Calculated properties

CdPb (P-6m2, hexagonal), (11-20) surface plane, 10.2 Å film | WC (remark: doubtful) | electronic DOS in a window of about ±0.2 eV centered on the Fermi energy 0.430 states/eV per atom